Computed values

Q: What does SCAN+rVV10 give for SrAuZn₂Ge (space group Fmm2)?
A: The calculated E_gap is 0.00 eV.

Q: What does TM give for Pt substituting for Co (next to 12 Co) in Co21B6Ge2 (space group Fm-3m) (1 in 21)?
A: The D(E) averaged from about 0.4 eV below to about 0.4 eV above EF is 0.955 states/eV per atom, the spin polarization near EF is -31.67 %, the total spin moment per cell is 18.21 Bohr magnetons and the largest local magnetic moment (spin contribution) is 1.226 Bohr magnetons.

Q: What does r2SCAN give for NbMo₆ (space group R3̄m)?
A: The V/N is 16.0 Å^3/atom.

Q: What does r2SCAN+D4 give for SrCuO₆I (space group P312) (remark: doubtful)?
A: The directionally averaged hole effective mass (harmonic mean) is 4.325 m_0.